DFT results

At the rev-vdW-DF2 level, the reaction Ir(hfac)(CO)2* → Ir(CF3C(O)CC(CF3)O)(CO)2* + H* on Ir(100) (hfac: hexafluoroacetylacetonate) (remark: it probably has a faster way to split) shows a d$_{TS}$(C-H), breaking bond of 1.50 angstrom, a magnitude of the imaginary vibrational wavenumber at the saddle point, slab kept rigid of 820 cm^-1, a net Bader charge on the adsorbate in the activated complex of -0.70 e and a change in forward activation energy on including zero-point energy of -0.15 eV. According to rev-vdW-DF2, CH$_3$C(O)CHCCH$_2$(ads) → CH$_2$CCHC(CH$_2$)O(ads) + H(ads) on RuAl(110) with mixed Al/Ru termination has a d$_{TS}$(C-H), breaking bond of 1.49 angstrom, a magnitude of the imaginary vibrational wavenumber at the saddle point, slab kept rigid of 841 cm^-1, a net Bader charge on the adsorbate in the activated complex of -1.55 e and a change in forward activation energy on including zero-point energy of -0.14 eV. At the rev-vdW-DF2 level, CH$_3$CCH* dissociating to CH$_3$CC* + H* on Al/Cu-terminated η2-CuAl(001) (b < c < a) shows a d$_{TS}$(C-H), breaking bond of 1.83 angstrom, a magnitude of the imaginary vibrational wavenumber at the saddle point, slab kept rigid of 678 cm^-1, a net Bader charge on the adsorbate in the activated complex of -2.01 e and a change in forward activation energy on including zero-point energy of -0.17 eV. At the rev-vdW-DF2 level, CH$_2$NH* → CHNH* + H* on the Al-terminated D0₂₃ ZrAl$_3$(110) surface shows a d$_{TS}$(C-H), breaking bond of 1.60 angstrom, a magnitude of the imaginary vibrational wavenumber at the saddle point, slab kept rigid of 787 cm^-1, a net Bader charge on the adsorbate in the activated complex of -1.91 e and a change in forward activation energy on including zero-point energy of -0.16 eV. At the rev-vdW-DF2 level, the reaction Ni(EtCp)2* → Ni(cyclo[C(CHCH3)CHCHCHCH])(EtCp)* + H* on Ni/Si-terminated NiSi(111) precovered with 2.6 H per nm² (surface cell area 1.54 nm²) shows a d$_{TS}$(C-H), breaking bond of 1.67 angstrom, a magnitude of the imaginary vibrational wavenumber at the saddle point, slab kept rigid of 586 cm^-1, a net Bader charge on the adsorbate in the activated complex of -0.77 e and a change in forward activation energy on including zero-point energy of -0.17 eV. According to rev-vdW-DF2, Ni(CH$_2$CHCH$_2$)$_2$* → Ni(CH$_2$CHCH$_2$)(CH$_2$CHCH)* + H* on NiSi$_2$(111), Si-terminated, 5.2 CH$_2$CHCH$_2$ nm⁻² precoverage (surface cell area 1.15 nm²) (remark: the layer has a lower arrangement that the search missed; the layer rearranges into a higher form than its reference, and a lower one may exist; the search may have missed a lower arrangement of the layer) has a d$_{TS}$(C-H), breaking bond of 1.68 angstrom, a magnitude of the imaginary vibrational wavenumber at the saddle point, slab kept rigid of 845 cm^-1, a net Bader charge on the adsorbate in the activated complex of -1.41 e and a change in forward activation energy on including zero-point energy of -0.12 eV. According to rev-vdW-DF2, the reaction CH* → C* + H* on Co/Si-terminated CoSi(100) precovered with 15.4 Si per nm² (surface cell area 1.17 nm²) has a d$_{TS}$(C-H), breaking bond of 1.79 angstrom, a magnitude of the imaginary vibrational wavenumber at the saddle point, slab kept rigid of 891 cm^-1, a net Bader charge on the adsorbate in the activated complex of -2.47 e and a change in forward activation energy on including zero-point energy of -0.18 eV. According to rev-vdW-DF2, the reaction Ru(Me-amd)2(CO)2* → Ru(CH3NC(CH3)NCH2)(Me-amd)(CO)2* + H* on Ru(0001) precovered with 3.8 NH per nm² (1.59 nm² cell, Me-amd: N,N'-dimethylacetamidinate) has a d$_{TS}$(C-H), breaking bond of 1.48 angstrom, a magnitude of the imaginary vibrational wavenumber at the saddle point, slab kept rigid of 881 cm^-1, a net Bader charge on the adsorbate in the activated complex of -1.14 e and a change in forward activation energy on including zero-point energy of -0.13 eV. According to rev-vdW-DF2, the reaction Rh(C2H4)2(Cp)* + O* → Rh(cyclo[CCHCHCHCH])(C2H4)2* + OH* on Rh(100) has a d$_{TS}$(C-H), breaking bond of 1.52 angstrom, a transition-state H–O distance for the bond being formed of 1.13 angstrom, a magnitude of the imaginary vibrational wavenumber at the saddle point, slab kept rigid of 749 cm^-1, a net Bader charge on the adsorbate in the activated complex of -0.96 e and a change in forward activation energy on including zero-point energy of -0.13 eV. At the rev-vdW-DF2 level, the reaction CH3CH(CH3)NCHCH3* → CH3CH(CH3)NCCH3* + H* on Al/Cu-terminated θ-CuAl2(101) shows a d$_{TS}$(C-H), breaking bond of 1.54 angstrom, a magnitude of the imaginary vibrational wavenumber at the saddle point, slab kept rigid of 919 cm^-1, a net Bader charge on the adsorbate in the activated complex of -1.28 e and a change in forward activation energy on including zero-point energy of -0.17 eV. At the rev-vdW-DF2 level, CH$_4$(ads) → CH$_3$(ads) + H(ads) on Ti$_5$Si$_3$(0001) with mixed Si/Ti termination (remark: the program warned about an electronic state) shows a d$_{TS}$(C-H), breaking bond of 1.51 angstrom, a magnitude of the imaginary vibrational wavenumber at the saddle point, slab kept rigid of 1068 cm^-1 and a change in forward activation energy on including zero-point energy of -0.13 eV. At the rev-vdW-DF2 level, the reaction Mo(Cp)* → Mo(cyclo[CCHCHCHCH])* + H* on Mo/Si-terminated tetragonal MoSi2(110) shows a d$_{TS}$(C-H), breaking bond of 1.69 angstrom, a magnitude of the imaginary vibrational wavenumber at the saddle point, slab kept rigid of 853 cm^-1, a net Bader charge on the adsorbate in the activated complex of -0.34 e and a change in forward activation energy on including zero-point energy of -0.16 eV.